Computed values

Within LAK on r²SCAN geometries, an In atom (bonded to 6 O; 3.37 Å from the defect) at interstitial H (charge +1; as a hydroxyl; nearest metals Zn at 2.2 Å, Zn at 2.3 Å, Zn at 2.5 Å, Zn at 2.7 Å and Zn at 2.7 Å) in amorphous indium zinc oxide with an atomic In:Zn ratio of 1:3 (remark: such values missed their lab check, which had only other elements; a learned potential made the glass) is found to have a C_Q (e²qQ/h) of ¹¹⁵In of -77 MHz.
ZnTe (F-43m) with I on 3.12% of the Te sites (5.6×10²⁰ cm⁻³) (periodic array of neutral dopants, at the undoped r2SCAN+rVV10 lattice, no spin-orbit coupling) was studied in LAK on r²SCAN geometries (remark: not checked against measurements), where its computed undoped band-gap energy Eg0 equals 2.136 eV.
Within LC-ωPBE-D3(BJ)/SMD//B3LYP-D4, Sn–O bond breaking in Sn(OH)3–OZn(OH)(H2O)2 by HF2⁻ (aq), a cluster model of oxides of In, Ga, Zn or Sn such as IGZO or ITO (3 added explicit waters, c(etchant) = 1 mol/L, via initial addition of the new group to the metal) (remark: this method missed its lab check; includes the metal's uptake of water; the metal may hold too few waters; forms with a further bridge, which can be much lower, were left out) is found to have a G(reactant complex) − G(separated reactants) at 25 °C of -95.4 kJ mol⁻¹.
An O atom (neighbours Ga at 1.81 Å (which has 4 O), Ga at 1.86 Å (4 O)) in a-In–Ga–Zn–O with cation ratio In:Ga:Zn = 1:2:1 (pristine structure from quench run 8) was studied in r²SCAN ΔSCF (remark: not checked against measurements; a learned potential made the glass), where its oxygen 1s core-level binding energy minus its mean value in the film without defects equals 0.30 eV.
The [11-2]-oriented open step edge on the (111) face of Pt (Fm-3m, cubic) (non-reconstructed (243) vicinal slab, 1 ML step height, 8.3 Å terrace width) was studied in PBEsol (remark: the same calculation in r2SCAN+rVV10 missed its lab check), where its formation energy per step-edge period equals 801 meV and its step energy per unit length equals 167.0 meV/Å.
Within harmonic transition-state theory on optB88-vdW//rev-vdW-DF2, the reaction Al(C2H5)2(Cp)* → Al(C2H5)2* + (Cp)* on Al/Ni-terminated NiAl(110) (remark: the same calculation in rev-vdW-DF2 missed its lab check on barriers; an adsorbate's ring lies on the surface, and has nearly left its metal; no saddle was found on the path) is found to have a decadic logarithm of the forward rate coefficient in s⁻¹ at 200 °C of 12.4, a decadic logarithm of the forward rate coefficient in s⁻¹ at 300 °C of 12.6 and a decadic logarithm of the forward rate coefficient in s⁻¹ at 400 °C of 12.8.
The band of the O-H stretch of OH bonded to Hf and Si (one mode per cell) at the reacting site after the step O-Hf(OMe)3* → O-HfH(OMe)2* + H2C=O (earlier: Hf(OMe)4 monomer binds at O-H and loses OMe as MeOH) on hydroxylated (101) face of α-cristobalite SiO2 with 4.9 OH nm⁻² present as single silanols (A_cell = 1.6 nm²) was studied in rev-vdW-DF2 (remark: not checked against measurements; the product may have lower forms), where its absolute IR intensity A per cell (E-field perpendicular to the surface) equals 5.6 km/mol.
Within HSE06, a substitutional Pd impurity at the Ga site in GaP (remark: less sure for a partly filled d or f shell; a charge may not be stable) is found to have a trap level Et − Ev (2−/3−) of 2.11 eV and a trap depth Ec − Et (2−/3−) of 0.15 eV.
the reaction CH2CC* → CHCC* + H* on Hf/N-terminated HfN(100) was studied in harmonic transition-state theory on RPBE//rev-vdW-DF2, where its decadic logarithm of the forward rate coefficient in s⁻¹ at 200 °C equals -0.7, its decadic logarithm of the forward rate coefficient in s⁻¹ at 300 °C equals 1.7, its decadic logarithm of the forward rate coefficient in s⁻¹ at 400 °C equals 3.5 and its 300 °C reverse rate constant per site at unit coverages, log10(k/s⁻¹) equals 4.5.
The reaction HCl(g) → HCl(surface, split or whole) on initially clean rutile GeO2(110) with 2.8 adsorbed HCl molecules per nm² (A = 1.07 nm² per surface cell) was studied in RPBE//r²SCAN+rVV10 (remark: not checked against measurements; sensitive to the slab's thickness), where its integral reaction energy at this coverage, averaged from zero coverage equals -0.89 eV and its average reaction energy from 1.9 per nm² to this coverage equals -0.84 eV.
A substitutional Ni impurity at the B site in c-BN (charge 0, spin 3/2, about Td symmetry, nucleus: B with 4 N at 1.53 to 1.58 Å, 2.6 Å from the atom with the most spin, mean of 12 alike) was studied in DD-PBE0 on HSE06 geometries, where its isotropic ¹¹B hyperfine coupling constant equals -1.11 MHz, its axial part b of the boron-11 hyperfine tensor (where A∥ = a + 2b) equals 1.10 MHz and its local spin population from Voronoi analysis equals 0.004 electrons.
the gas-phase protolysis Cu(hfac)(cod) + HCl → Cu(cod)Cl + Hhfac (Hhfac: hexafluoroacetylacetone (enol), cod: 1,5-cyclooctadiene, hfac: hexafluoroacetylacetonate) was studied in PBE0-D3(BJ) on a saddle from the learned potential OrbMol-v2 (remark: not checked against measurements; DFT didn't confirm this saddle), where its relative electronic energy ΔE of the singlet TS (separated reactants as zero) equals -1.4 kJ mol⁻¹.